{"compound": "ordered In0.25Al0.75P0.75As0.25", "space_group": "P3m1, no. 156", "system": "same cell size and shape as GaAl3P3As", "method": "HSE06 hybrid DFT", "theoretical E_g [eV]": 2.08}
{"compound": "Ba2Bi2O5", "space_group": "P21/c, no. 14", "method": "SevenNet-l3i5 (machine-learned potential)", "average volume per atom [A^3/atom]": 20.0}
{"compound": "Rb2VBr5", "space_group": "I4mm, no. 107", "system": "-2.4% [001] uniaxial strain", "method": "HSE06 hybrid DFT", "magnetization M [Bohr magnetons per atom]": 0.25}
{"compound": "IrCo2", "space_group": "P-3m1, no. 164", "system": "biaxial ε_∥ = +0.8%, (0001) plane", "method": "MACE-MPA-0 (machine-learned potential)", "average volume per atom [A^3/atom]": 12.6}